Computed values

interstitial O near the interface of amorphous Al2O3 on amorphous In3GaZn2O8, 2.7 Å into the amorphous In3GaZn2O8 from interface 1, bonded to 1 In + 1 O + 1 Zn at charge +1, bonded to 2 Ga + 1 In at charge -2 by HISS (remark: one site in one model; the defect moves or rebonds away from this site; not converged with the cell's size; its depth differs with its charge; the same calculation in HSE06 missed its lab check) -> Fermi level above the amorphous In3GaZn2O8 VBM at which charge states +1 and 0 have equal formation energy 1.86 eV
near-interfacial V_O defect with one N atom added, a-HfO2 on a-In3GaZn2O8, 0.5 Å from interface 1 on the amorphous In3GaZn2O8 side by HISS (remark: one site in one model; the passivant doesn't stay bonded at the defect; includes a wider rearrangement of the stack; the same calculation in HSE06 missed its lab check) -> Fermi level above the amorphous In3GaZn2O8 VBM at which charge states +5 and 0 have equal formation energy 2.01 eV